Calculated properties

PaAgTl2Te4 (space group P2/m)
functional: r2SCAN+rVV10
distance to the next valence band: 0.27 eV

AlKSiO4 (space group P31c)
functional: r2SCAN meta-GGA
distance to the next valence band: 0.00 eV